Computed values

Q: What does transition-state theory on ωB97M-V//r2SCAN+rVV10 give for trimethylgallium adsorbed on a full inhibitor layer of butanethiol (bound by BuSH + OH* → C4H9S* + H2O; 3.3 per nm²), less one molecule per cell, on non-crystalline HfO2 with 6.7 surface OH groups per square nanometer (1.19 nm² surface unit cell, gas-phase pressure of 10 Pa) (remark: not checked against measurements; one patch of a glass that a learned potential made; with estimated vibrations)?
A: The log10 of the equilibrium fractional coverage of the molecular (non-dissociated) precursor state at 250 °C, ignoring its reactions is -4.9.

Task: estimate the transition-state theory on r2SCAN+rVV10 result for dicarbonyl(methylcyclopentadienyl)(nitrosyl)molybdenum adsorbed on a full inhibitor layer of aniline (bound by aniline → C6H6N* + ½ H2; 2.7 per nm²) on bare W(110) (1.48 nm² cell, gas at 10 Pa) (remark: not checked against measurements; with estimated vibrations).
Answer: log10 of the equilibrium fractional coverage of the molecular (non-dissociated) precursor state at 250 °C, ignoring its reactions -6.3